First-principles data

MgCd2Zn5S8 in P3m1 by GGA-PBEsol (remark: without LO-TO splitting) => highest Γ-point phonon frequency 394 cm^-1
IrSiTe in P21/c by PET-MAD-S 1.6 (machine-learned potential) (remark: without LO-TO splitting) => highest Γ-point phonon frequency 474 cm^-1
VBi2SbO8 in I-4, 5 GPa by GGA-PBEsol (remark: without LO-TO splitting) => highest Γ-point phonon frequency 783 cm^-1
Ti2Ba3Se6 in I4/mmm by MACE-MPA-0 (machine-learned potential) (remark: without LO-TO splitting) => highest Γ-point phonon frequency 244 cm^-1
ZnGaNO in Pca21 by r²SCAN (remark: without LO-TO splitting) => highest Γ-point phonon frequency 709 cm^-1
RhLaAsF in P4/nmm by PET-MAD-S 1.6 (machine-learned potential) (remark: without LO-TO splitting) => highest Γ-point phonon frequency 250 cm^-1
AlLu3C2F4 in Cm by GGA-PBEsol (remark: without LO-TO splitting) => highest Γ-point phonon frequency 668 cm^-1
YGe3 in Cmcm, +2% axial strain in the [010] direction by r²SCAN (remark: without LO-TO splitting) => highest Γ-point phonon frequency 246 cm^-1
Sn3InO in Pm-3m by r²SCAN (remark: without LO-TO splitting) => highest Γ-point phonon frequency 79 cm^-1
ZrMnCoGe in F-43m, -3% biaxial strain in the (001) plane by SevenNet-0 (machine-learned potential) (remark: without LO-TO splitting) => highest Γ-point phonon frequency 217 cm^-1
TaAl2LiO6 in Pnnm by GGA-PBEsol (remark: without LO-TO splitting) => highest Γ-point phonon frequency 952 cm^-1
AgPdZrMg in F-43m by r²SCAN (remark: without LO-TO splitting) => highest Γ-point phonon frequency 247 cm^-1